Computed values

r²SCAN predicts that Sb replacing Si at the coincidence interface between Si-terminated NiSi2(111) and Si-terminated 3C-SiC(111) (A = 1.13 nm² per solute, coincidence lattice of 9:13 surface meshes, azimuthal rotation 13.9°, SiC strained by 2.9% and 2.9%) (remark: not checked against measurements; an idealized interface, with no sites tried inside the SiC; the conductor would break within itself first) has a free-surface segregation energy from a substitutional site in bulk NiSi2 (negative if bound) (solute on the NiSi2 fracture surface) of -2.58 eV.